Simulation summary

With r2SCAN, we obtain for orthorhombic Ba in Fddd a nearest neighbours (Ba–Ba) of 4.32 Å.
With r2SCAN, we obtain for tetragonal TiVMoRh in P4mm a formation energy of -0.42 eV per atom.